First-principles data

With PBEsol, we obtain for wurtzite Al0.75Sc0.25N with Be on 12.5% of the cation sites and compensating vacancies on 4.17% of the N sites (stress-free, one quasi-random Al30Sc12Be6N46 cell) an ε_⊥^S (static, E ⊥ c) of 10.15 and an ε_zz (static, z ∥ c) at constant strain of 14.63. Calculations on a Vac_Si center in nickel monosilicide (NiSi) in Pnma with PBEsol + dilute-defect thermodynamics with r2SCAN vibrations (remark: the same calculation in r2SCAN missed its lab check on diffusion in compounds) yield a log10 of the equilibrium defect concentration per lattice site at 400 °C in the stoichiometric crystal of -12.2, a log₁₀ of the thermal-equilibrium defect concentration per lattice site at 400 °C for an 0.2 at.% Ni excess of -7.0 and a log₁₀ of the thermal-equilibrium defect concentration per lattice site at 400 °C for an 0.2 at.% Si excess of -18.3. With RPBE//r2SCAN+rVV10, we obtain for the reaction Mg* + 2 HCl(g) + 2 NH3(g) → Mg vacancy holding 2 H + MgCl2(NH3)2(g) at a top Mg atom (originally bonded to 5 O) on bare MgO(100) (1.41 nm² cell) (remark: not checked against measurements) a net reaction energy per atom removed of -1.08 eV. With PBE0-D3(BJ)//ωB97X-D3(BJ), we obtain for the gas-phase dissociation MgCp(NCO) → MgCp + NCO (remark: not checked against measurements) a dissociation energy at 0 K of 4.72 eV. With transition-state theory on ωB97M-V//r2SCAN+rVV10, we obtain for the reaction Mo(CO)6 → MoC6O6(NH2)* (in which the surface's Si-N bond parts, with what it took from the surface in brackets) at a full inhibitor layer of CF3COOH (bound by CF3COOH + NH2* → C2O2F3* + NH3; 3.4 per nm²), less one molecule per cell, on amorphous Si3N4 film surface with NH2 and NH site densities of 4.3 and 4.3 nm⁻², respectively (cell footprint 1.16 nm², gas pressure set to 10 Pa) (remark: not checked against measurements; its edge-sharing tetrahedra may be unusually reactive; one patch of a glass that a learned potential made; the slab has a lower form; with estimated vibrations) a log10 of the net turnover frequency in s⁻¹ at 150 °C, neglecting competing reactions of -20.3, a log10 of the net turnover frequency in s⁻¹ at 250 °C, neglecting competing reactions of -16.5 and a log10 of the net turnover frequency in s⁻¹ at 350 °C, neglecting competing reactions of -13.9. With HSE06 ΔSCF on r2SCAN geometries, we obtain for a Zn atom (neighbours O at 1.95, 1.98, 1.99 and 2.48 Å; H at 1.77 Å; nearest metal Zn at 2.89 Å; 1.77 Å from the defect) at interstitial H (charge -1; as H on metal; nearest metals Zn at 1.8 Å, In at 1.9 Å, Zn at 2.5 Å, In at 2.7 Å and Ga at 3.3 Å) in In-Ga-Zn oxide (amorphous, 3:1:2 metal atomic ratio) (remark: not checked against measurements; a learned potential made the glass; usually not the lowest form at this charge; includes a lasting rearrangement of the glass; without the cell's charged background, about 0.2 eV higher per unit of positive charge) a Zn 2p core-level binding energy shift relative to the Zn average in the defect-free film of 0.06 eV. Calculations on the acid ionization of [Ga(C3H4N2)(H2O)5]³⁺ in water to H⁺ and the conjugate base [Ga(C3H4N2)(OH)(H2O)4]²⁺ (ligand, in any protonation state: pyrazole) with PBE0-D3(BJ)/SMD//B3LYP-D4 with no outer waters and a literature proton hydration energy (remark: the same calculation in ωB97M-V/SMD missed its lab check; the method's mean absolute error on like measurements is 4.1 log units) yield a pKa value at 25 °C of -1.9. Calculations on an O atom (bonded to 2 Si at 1.67 to 1.71 Å and 2 Hf at 2.47 to 2.52 Å; 0.3 Å into the amorphous SiO2 from the interface) in a stack of orthorhombic HfO2(100) on amorphous SiO2 with HSE06 ΔSCF (remark: atoms' shifts narrowly missed their lab check; one small model of the interface; includes this model's interface dipole) yield an O 1s binding energy minus its mean value inside the orthorhombic HfO2 of 2.49 eV. Calculations on S on Si's site next to interstitial N in diamond cubic Si in Fd-3m (net spin 0 μB at charge +1 and 1 μB at charge 0) with DD-r2SCAN (remark: depends on the cell's size) yield an E(0/+) - E_VBM of 1.04 eV and a donor ionization energy (0/+) of 0.11 eV. With RPBE//rev-vdW-DF2, we obtain for BH2 adsorbed on Ni(111) (remark: the same calculation in rev-vdW-DF2 missed its lab check) a formation energy (reference species: BH3(g), H2(g)) of -1.35 eV. With r2SCAN+rVV10, we obtain for MoO2Cl2 adsorbed on a full inhibitor layer of chlorotrimethylsilane (bound by SiMe3Cl + H* → SiC3H9* + HCl; 2.7 per nm²) on amorphous Al2O3 with 7.2×10¹⁴ OH/cm² (1.11 nm² periodic slab model) (remark: one patch of a glass that a learned potential made; the slab has a lower form) a shortest distance from the molecule's O to the surface's H of 2.13 Å, a shortest distance from the molecule's O to the surface's Al of 2.09 Å, a height of the precursor Mo atom above the topmost heavy atom of the undisturbed layer of -0.9 Å and a sum of the Bader net atomic charges over the adsorbed molecule of -0.03 e. With r2SCAN+rVV10, we obtain for the band of the O-H stretch of hydrogen-bonded OH bonded to In and Si (one mode per cell) at the reacting site after the step O-H* + InMe3 → O-InMe2* + CH4 on α-cristobalite SiO2(101) with a single-silanol density of 4.9 nm⁻² (slab model with a cell area of 1.6 nm²) (remark: such values missed their lab check in r2SCAN+rVV10; the product may have lower forms; rough for a hydrogen-bonded group) a Morse-estimated fundamental ν_01 of 3375 cm⁻¹. Calculations on a Zn atom (bonded to 4 O; 3.60 Å from the defect) at an O vacancy holding two H (charge 0; as two H on metals; the missing O was bonded to 1 In, 1 Ga and 1 Zn; nearest metals Ga at 1.7 Å, Zn at 1.8 Å, In at 2.7 Å, Zn at 2.8 Å and In at 3.5 Å) in a-InGaZnO4 at a low density of 5.24 g/cm³ with LAK on r2SCAN geometries (remark: such values missed their lab check; a learned potential made the glass) yield a C_Q (e²qQ/h) of ⁶⁷Zn of 40.8 MHz. With r2SCAN, we obtain for Ti on In's site next to a vacancy of In in bixbyite In2O3 in Ia-3 (in its lowest form at each charge) (remark: not checked against measurements) a relaxation volume (charge state -2, electron reservoir at the VBM) of -2.3 Å^3, a relaxation volume in charge state -2 with the Fermi level at the conduction band minimum of -13.1 Å^3, a minimum dE_f/dε over defect orientations for biaxial tensile strain in the (001) plane, q = -2, E_F at the VBM of -26 meV/%, a max. slope of formation energy vs. (001) biaxial tensile strain across orientational variants of the defect, q = -2, E_F = VBM of 60 meV/%, a rate of change of the formation energy with uniaxial-stress tensile strain along [110], q = -2, Fermi energy at the valence band edge, lowest value over orientations of -24 meV/% and a formation energy change per unit tensile strain under [110] uniaxial stress, highest value over orientations, q = -2, E_F at the valence band maximum of 44 meV/%. Calculations on gaseous ScH(vinyl)2⁻ (doublet, rearranged, anion of: hydridodivinylscandium) with ωB97X-D3(BJ) yield a Sc partial atomic charge (Hirshfeld) of 0.18 e and a Hirshfeld N_α − N_β for the Sc atom of 0.91. Calculations on the gas-phase ion-pair formation e⁻ + HNiPr2 → CH3CHNHCH(CH3)2⁺ + CH3⁻ + e⁻ (parent molecule: diisopropylamine) with CCSD(T)//ωB97X-D3(BJ) (remark: not checked against measurements) yield a thermochemical threshold E_th(0 K) of 8.50 eV. Calculations on a Cr_B center in cubic boron monophosphide (neutral defect with 3 unpaired electrons) with HSE06 (remark: rough, as its electronic state depends on the k-points; rough, as an atom is too loosely held to be harmonic) yield a smallest eigenvalue of the on-site force-constant matrix of Cr of 15.6 eV/Å², a middle eigenvalue of the on-site force-constant matrix of Cr of 15.6 eV/Å² and an on-site force constant of Cr along the stiffest direction of 23.6 eV/Å². Calculations on electron-attachment-induced dissociation of gaseous GaBr into Ga⁻ and a neutral bromine atom with ωB97M-V//ωB97X-D3(BJ) (remark: not checked against measurements; an atom's spin-orbit lowering may be too small) yield a thermochemical threshold E_th(0 K) of 3.90 eV. Calculations on the Mg_Ga-B_Ga associate in wurtzite gallium(III) nitride (charge -1, C1 symmetry, local vibrational mode: the 2nd highest of 8) with PBEsol at r2SCAN's lattice (remark: may lie within the host's longitudinal optical band) yield a wave number within the harmonic approximation of 743 cm⁻¹. Calculations on atomic Cl adsorbed on amorphous Ta2O5 with 4.7 OH per nm² (coverage 0.79 per nm²) with rev-vdW-DF2//r2SCAN+rVV10 (remark: not checked against measurements; one small patch, and a learned potential made the glass; the surface is metastable, as it has a lower form) yield an adsorbate binding energy E_b (more negative = stronger binding) of -0.98 eV and an E_ad referenced to 0.5 Cl2 of 0.43 eV. Calculations on the reaction [C8H17S]* + HfCl4 → Cl* + [C8H17S]HfCl3 at a full inhibitor layer of 1-octanethiol (bound by OctSH → C8H17S* + ½ H2; 6.1 per nm²), less one molecule per cell, on Cu(111) (clean surface) (1.48 nm² periodic slab model) with rev-vdW-DF2//r2SCAN+rVV10 (remark: not checked against measurements; from a constrained structure, not a true saddle; the products lie above the transition state; the top may be a constrained point on the way into the layer) yield an energy of the transition state with respect to the separated reactants of 1.06 eV. Calculations on cyclo[C(CH2CH3)CH2CH2CH2CH2CH2]* → cyclo[C(CH2CH3)CH2CH2CH2CH2CH]* + H* on Ru(10-15) with harmonic transition-state theory on optB88-vdW//rev-vdW-DF2 (remark: the same calculation in rev-vdW-DF2 missed its lab check on barriers) yield a log10(k_f/s⁻¹) at 200 °C of 11.2, a log10(k_f/s⁻¹) at 300 °C of 11.6, a log10(k_f/s⁻¹) at 400 °C of 11.8 and a 300 °C reverse rate constant per site at unit coverages, log10(k/s⁻¹) of 5.1. With r2SCAN, we obtain for a Ga atom (bonded to 4 O; 3.66 Å from the defect) at an O vacancy holding one H (charge +1; as H on metal; the missing O was bonded to 4 Zn; nearest metals Zn at 2.1 Å, Zn at 2.3 Å, Zn at 2.4 Å, Zn at 2.6 Å and Zn at 3.3 Å) in amorphous In-Ga-Zn oxide (In:Ga:Zn = 1:1:4) (remark: such values missed their lab check; a learned potential made the glass; includes a lasting rearrangement of the glass) a ⁷¹Ga quadrupolar coupling constant C_Q of 24.3 MHz and a quadrupolar asymmetry of 0.65. Calculations on a single Mo adatom on a single pseudomorphic layer of Ta on W(110) with transition-state theory on RPBE with r2SCAN+rVV10's prefactor (remark: not checked against measurements; the added element's arrangement is assumed) yield a Γ_hop per path in the easiest direction at 25 °C of 13000 s⁻¹, a Γ_hop per path in the easiest direction at 100 °C of 580000 s⁻¹, a Γ_hop per path in the easiest direction at 250 °C of 4.4e+07 s⁻¹ and a Γ_hop per path in the easiest direction at 400 °C of 4.9e+08 s⁻¹.